First-principles data

r²SCAN predicts that ThHfTa₂C₄ in No. 194 (non-spin-polarized) has a volume of 12.9 A^3/atom.
GGA-PBE gives Ni₃Si₃Se₂S in No. 31 a theoretical energy band gap of 0.00 eV.